First-principles data

[r2SCAN+rVV10] vacuum-separated Hf0.5Zr0.5O2 (001) slab containing 6 cation planes and constructed from the tetragonal structure (space group P42/nmc), indexed on a 3.6 × 3.6 × 5.2 Å cell, Hf and Zr in alternate planes, with 1 HF taken up on each face per 26 Å² cell (remark: not checked against measurements; the film left that phase as it relaxed, and what it became depends on the search; sensitive to the arrangement of H): change from the bulk in the spacing between cation layers 1 and 2 (counted from the face with the higher vacuum level) = 2.9 %, change from the bulk in the spacing between cation layers 2 and 3 (counted from the face with the higher vacuum level) = 3.3 %, change from the bulk in the spacing between cation layers 3 and 4 (counted from the face with the higher vacuum level) = 2.8 %, change from the bulk in the spacing between cation layers 4 and 5 (counted from the face with the higher vacuum level) = 3.3 %, change from the bulk in the spacing between cation layers 5 and 6 (counted from the face with the higher vacuum level) = 2.5 %
[r2SCAN+rVV10] vacuum-separated HfO2 (101) slab containing 5 cation planes and constructed from the tetragonal structure (space group P42/nmc), indexed on a 3.6 × 3.6 × 5.2 Å cell, with 4 × (O added as a peroxide) on each face per 45 Å² cell (remark: not checked against measurements; it may have no barrier to the lower form; only metastable): change from the bulk in the spacing between cation layers 1 and 2 (counted from the surface, mean of both faces) = 5.5 %, change from the bulk in the spacing between cation layers 2 and 3 (counted from the surface, mean of both faces) = 0.9 %
[r2SCAN+rVV10] substrate-free ZrO2 film 8 cation layers thick, cut parallel to the (210) plane of the antipolar Pbca crystal, indexed on a 10.1 × 5.3 × 5.1 Å cell, with 3 H2O taken up on each face per 74 Å² cell (remark: not checked against measurements): change from the bulk in the spacing between cation layers 1 and 2 (counted from the surface, mean of both faces) = -2.6 %, change from the bulk in the spacing between cation layers 2 and 3 (counted from the surface, mean of both faces) = 1.1 %, change from the bulk in the spacing between cation layers 3 and 4 (counted from the surface, mean of both faces) = -0.5 %, change from the bulk in the spacing between cation layers 4 and 5 (counted from the surface, mean of both faces) = 0.5 %